Simulation summary

MgNi₄O₈ (space group R3̄m) by r²SCAN+U => phonon mean free path at 50% cumulative lattice thermal conductivity at 300 K (BTE, r2SCAN+U) 76.6 nm, four-phonon scattering fraction for heat-carrying modes at 300 K from the Boltzmann transport equation with r2SCAN+U 2.8 %
Ni₁₈MnO₂₀ (space group I4/mmm) by r²SCAN+U => phonon mean free path at 50% cumulative lattice thermal conductivity at 300 K (BTE, r2SCAN+U) 175.0 nm, four-phonon scattering fraction for heat-carrying modes at 300 K from the Boltzmann transport equation with r2SCAN+U 4.0 %
MnPd₃O₆ (space group Cmmm) by r²SCAN+U => phonon mean free path at 50% cumulative lattice thermal conductivity at 300 K (BTE, r2SCAN+U) 104.1 nm, four-phonon scattering fraction for heat-carrying modes at 300 K from the Boltzmann transport equation with r2SCAN+U 5.8 %, enhancement of lattice thermal conductivity by isotopic purification at 300 K (r2SCAN+U) 2.76 %
dichromium pentafluoride (space group C2/c) by r²SCAN+U => phonon mean free path at 50% cumulative lattice thermal conductivity at 300 K (BTE, r2SCAN+U) 5.0 nm, four-phonon scattering fraction for heat-carrying modes at 300 K from the Boltzmann transport equation with r2SCAN+U 19.1 %
lithium chromium diphosphate (space group C2) by r²SCAN+U => phonon mean free path at 50% cumulative lattice thermal conductivity at 300 K (BTE, r2SCAN+U) 7.4 nm, four-phonon scattering fraction for heat-carrying modes at 300 K from the Boltzmann transport equation with r2SCAN+U 37.6 %
ScMoO₂ (space group C2/c) by r²SCAN+U => phonon mean free path at 50% cumulative lattice thermal conductivity at 300 K (BTE, r2SCAN+U) 87.7 nm, four-phonon scattering fraction for heat-carrying modes at 300 K from the Boltzmann transport equation with r2SCAN+U 8.0 %
LaMnInO₅ (space group Pbam) by r²SCAN+U => phonon mean free path at 50% cumulative lattice thermal conductivity at 300 K (BTE, r2SCAN+U) 87.8 nm, four-phonon scattering fraction for heat-carrying modes at 300 K from the Boltzmann transport equation with r2SCAN+U 2.9 %
TiV₂O₄ (space group Fd3̄m) by r²SCAN+U => phonon mean free path at 50% cumulative lattice thermal conductivity at 300 K (BTE, r2SCAN+U) 90.4 nm, four-phonon scattering fraction for heat-carrying modes at 300 K from the Boltzmann transport equation with r2SCAN+U 7.0 %, κL/κL,bulk for 50 nm grains at 300 K (r2SCAN+U) 39.5 %